Simulation summary

Calculations on dissociation of adsorbed AlCl3 into AlCl2* and Cl* on Al-terminated RuAl(100) bearing 2.5 acetylacetonate per nm² (1.61 nm² cell, acac: acetylacetonate) with rev-vdW-DF2 (remark: the saddle has no imaginary mode on a rigid slab) yield a Al-Cl distance in the transition state (breaking bond) of 4.28 Å, a net Bader charge on the adsorbate in the transition state of -0.06 e and a zero-point correction to the forward barrier of 0.00 eV.
Calculations on cleavage of Al(CH3)2ClF* into Al(CH3)2F* + Cl* on a D0₂₃ ZrAl3(110) slab terminated by Al with rev-vdW-DF2 (remark: the barrier may be too low, as DFT didn't follow the whole path) yield a Al-Cl distance in the transition state (breaking bond) of 2.94 Å, a magnitude of the transition state's imaginary frequency (rigid slab) of 35 cm-1, a net Bader charge on the adsorbate in the transition state of -1.11 e and a zero-point correction to the forward barrier of -0.01 eV.
With rev-vdW-DF2, we obtain for the dissociation of AlCl3* into AlCl2* and Cl* on the Al-terminated θ-CuAl2(001) surface precovered with 6.8 I atoms/nm² (1.46 nm² cell) (remark: the saddle has no imaginary mode on a rigid slab; the surface itself rearranges; the layer rearranges into a higher form than its reference, and a lower one may exist) a Al-Cl distance in the transition state (breaking bond) of 2.94 Å, a net Bader charge on the adsorbate in the transition state of -0.63 e and a zero-point correction to the forward barrier of -0.01 eV.
Calculations on bond cleavage in AlCl3* yielding AlCl2* and Cl* on the Al/Ni-terminated (110) facet of NiAl decorated with Ni adatoms at 22.4 nm⁻² (0.94 nm² cell) with rev-vdW-DF2 yield a Al-Cl distance in the transition state (breaking bond) of 2.72 Å, a magnitude of the transition state's imaginary frequency (rigid slab) of 110 cm-1, a net Bader charge on the adsorbate in the transition state of 0.17 e and a zero-point correction to the forward barrier of -0.01 eV.
With rev-vdW-DF2, we obtain for the surface reaction Al(CH3CH(CH2)CH3)3Cl(ads) → Al(CH3CH(CH2)CH3)3(ads) + Cl(ads) on IrAl(110) with mixed Al/Ir termination (remark: the saddle has no imaginary mode on a rigid slab; the barrier may be too low, as DFT didn't follow the whole path) a Al-Cl distance in the transition state (breaking bond) of 4.65 Å, a net Bader charge on the adsorbate in the transition state of -0.61 e and a zero-point correction to the forward barrier of -0.09 eV.